According to r2SCAN+rVV10, Pt2CrO7 in P-3 has a volume of 12.1 Å³ per atom.
At the DFT-r2SCAN level, Na3TbHfO5 in C2/m shows a volume of 13.0 Å³ per atom.